Calculated properties

Formula & Space group & Functional & Remark & Energy of mixing from NaAlSnSe4 and NaAlSnTe4 in the I-4 structure [meV/atom] \\
\hline
Al1 Na1 Se3 Sn1 Te1 & P1, No. 1 & HSE & doubtful: it includes the strain energy of another functional's geometry & 1.701 \\